Calculated properties

Calculations on Al1 As1 In1 N1 (space group #25) ((001)-plane biaxial strain: +0.75%) with DFT-PBE (remark: doubtful: the k-mesh, or the interpolation on it, may be too coarse) yield a near-Fermi-level density of states (DOS, window half-width ≈ 0.2 eV) of 0.272 states/eV per atom.
Calculations on GaB2N3 (space group Fmm2) with rVV10 yield an electron effective mass m* of 0.55 mₑ.
Calculations on ScSbSe2Te (space group R3m) with PET-MAD-S 1.6+D3(BJ) (machine-learned potential) yield a V/N of 27 Å³/atom.
Calculations on Nb1 O6 Ru1 Sr2 (space group #87) ((001)-plane biaxial strain: -1%) with MACE-MPA-0 (machine-learned potential) yield an E(ε) − E(0) of 1.752 meV per atom and a mean biaxial stress (tension positive) of -2.186 GPa.